DFT results

Ta2N (P-31m), +2.4% uniaxial strain along [1-100], other dimensions held by HSE06 -> density of states within about 0.2 eV of the Fermi level 0.274 states/eV per atom, energy relative to the unstrained cell 11.59 meV/atom, uniaxial stress, positive in tension 11.66 GPa
Sc2FeCo3 (R-3m), (0001)-plane biaxial strain: +0.8% by LDA -> net moment 0.36 μB per atom
NiTi (P31m), -1% uniaxial strain parallel to [0001] by r2SCAN -> spin polarisation near the Fermi level 22.19 %, largest spin moment on one atom 0.375 μB
BaCuZn2 (Cmcm), (100)-plane biaxial strain: +1% by PBEsol -> energy relative to the unstrained cell 0.725 meV/atom, mean in-plane stress, positive in tension 0.647 GPa
Pd4AuNiSn4 (Pm) by MACE-MPA-0 (machine-learned potential) -> shear modulus (Hill average) 25.33 GPa, Young's modulus (Hill average) 70.03 GPa, Poisson's ratio (Hill average) 0.382, longitudinal speed of sound in a polycrystal 3.652 km/s, transverse speed of sound in a polycrystal 1.595 km/s, elastic Debye temperature 200.0 K
PdCu2Al3 (P4/mmm), -1.6% biaxial strain in the (001) plane by r2SCAN -> density of states within about 0.2 eV of the Fermi level 0.200 states/eV per atom, mean in-plane stress, positive in tension -0.080 GPa
Ga4AlAs3Sb2 (Imm2), (100)-plane biaxial strain: -0.75% by PBEsol -> energy relative to the unstrained cell 1.263 meV/atom, mean in-plane stress, positive in tension -1.003 GPa
CaMg3Ti4N8 (P1) by PET-MAD-S 1.6 (machine-learned potential) -> volume 12.9 Å³ per atom